Calculated properties

Formula & Space group & System & Functional & Remark & Result \\
\hline
melilite-type Na₂LiBe₂F₇ & - & - & r²SCAN & - & electronic permittivity 1.78; lowest optical vibration 34 cm⁻¹; highest vibration at Γ, with the longitudinal shift 1026 cm⁻¹; polar coupling factor 1/ε∞ − 1/ε0 0.405 \\
MgRuSe4 & Pna21 & - & r²SCAN & - & formation energy -0.68 eV per atom \\
Sr₂LaN₂ & R3̄m & - & r2SCAN, with independent particles & - & film's extinction coefficient k at 365 nm 1.12; film's refractive index n at 365 nm 2.08 \\
Sc₃HfAs₄ & Pm3̄m & - & phonons alone in r2SCAN, at 300 K & - & mean free path of electrons at 300 K in r2SCAN 12.6 nm \\
Tb₄Ga₂O₉ & P2₁/c & temperature: 300 & Boltzmann equation in r2SCAN & - & mean width of the phonons, as a share of their frequency, in r2SCAN at 300 K 4.3 %; share of the lattice thermal conductivity that is tunnelling between modes in r2SCAN at 300 K 38 % \\
Th₂NiC₂ & I4/mmm & - & r²SCAN & - & theoretical band gap 0.00 eV \\
K3WN3 & C2/m & (11-1) surface & r²SCAN & - & surface energy 0.34 J/m² \\
Pt₃InAs(101̄3) surface & P6̄m2 & - & r2SCAN+rVV10 & perhaps lowered by a distortion & surface energy 0.87 J/m² \\